Calculated properties

Task: estimate the DD-PBE0 on HSE06 geometries result for C_Si-P_Si in 4H-silicon carbide (4H polytype, charge 0, spin 1/2, on the quasi-cubic site of Si and the quasi-cubic site of Si, about C1 symmetry, nucleus: C with 3 C at 1.56 to 1.57 Å, part of the defect and with the most spin) (remark: this charge is never the stable one).
Answer: isotropic ¹³C hyperfine coupling a 111 MHz, axial ¹³C hyperfine coupling b (A∥ = a + 2b) 57.1 MHz and net spin on the atom (in its Voronoi cell) 0.531 electrons

Q: What does DD-PBE0 on HSE06 geometries give for Se on C's site in C (Fd-3m) (charge +1, spin 1/2, about Cs symmetry, nucleus: C with 4 C at 1.52 to 1.56 Å, 2.46 Å from the atom with the most spin)?
A: The isotropic ¹³C hyperfine coupling a is 42.2 MHz, the axial ¹³C hyperfine coupling b (A∥ = a + 2b) is 0.76 MHz and the net spin on the atom (in its Voronoi cell) is 0.024 electrons.